DFT results

r2SCAN+D3(BJ)+SOC predicts that Sn substituting for Ga (site 1 of 3) in InGa3Te4 (P63mc) (1 in 18) (remark: doubtful: it includes the strain energy of another functional's geometry) has a substitution energy of 1.16 eV.
MACE-MPA-0 (machine-learned potential) gives Te substituting for Al in AlN (F-43m) (1 in 27) a substitution energy of 6.95 eV.
PET-OMat-S (machine-learned potential) gives Co substituting for Ir in Mg3Y3Ir2Al (P31m) (1 in 6) a substitution energy of 1.77 eV.
r2SCAN+D3(BJ)-ATM gives Ga_Hg in ordered Mg0.25Cd0.5Hg0.25Te (I-42m, no. 121) (1 in 4) (remark: doubtful) a substitution energy of 0.37 eV.
PBEsol predicts that Mo_Co in PtCoO2 (R-3m, no. 166) (1 in 7) has a substitution energy of 0.43 eV.
r2SCAN+D3(BJ)-ATM predicts that Ge_As (site 2 of 2) in In3N2As (P3m1, no. 156) (1 in 6) (remark: doubtful: it includes the strain energy of another functional's geometry) has a substitution energy of 0.84 eV.
r2SCAN+SOC predicts that As_Ir in A15 V3Ir (1 in 8) (remark: doubtful: it includes the strain energy of another functional's geometry) has a substitution energy of 0.64 eV.
PET-OMAD-S+D3(BJ) (machine-learned potential) gives In_Sn in ZnSnAsSb (Cc, no. 9) (1 in 8) a substitution energy of 0.13 eV.
PBEsol gives N substituting for S in UPS (P4/nmm) (1 in 8) (remark: doubtful) a substitution energy of 1.17 eV.
vdW-DF-cx gives Cu substituting for Au in Ba2AuZn3 (Fmmm) (1 in 4) (remark: doubtful: it relaxed to a cell whose proportions differ from the given one's by over 8%) a substitution energy of 1.39 eV.
SG4 gives In_Sn (next to 2 Ge and 2 Si) in Sn2GeSi9 (P1, no. 1) (1 in 4) (remark: doubtful: it includes the strain energy of another functional's geometry) a substitution energy of 0.47 eV.
r2SCAN gives Sn substituting for As in Na4CdAs2 (R-3m) (1 in 14) a substitution energy of 1.94 eV.
optB86b-vdW gives Ti_Hf (site 1 of 2) in Hf4TaSe10 (P-1, no. 2) (1 in 8) (remark: doubtful: it includes the strain energy of another functional's geometry) a substitution energy of 0.65 eV.
r2SCAN+SOC predicts that Sb substituting for Ir (site 1 of 2) in Ir2Si (Pnma) (1 in 16) (remark: doubtful: it includes the strain energy of another functional's geometry) has a substitution energy of 2.65 eV.
MACE-MPA-0+D3(BJ) (machine-learned potential) predicts that As_P (site 2 of 4) in SrP3 (C2/m, no. 12) (1 in 24) has a substitution energy of 0.22 eV.
PET-MAD-S 1.6 (machine-learned potential) predicts that Ge_Sb (site 2 of 2) in ordered Ga0.25Al0.75P0.5Sb0.5 (Cm, no. 8) (1 in 12) has a substitution energy of 0.69 eV.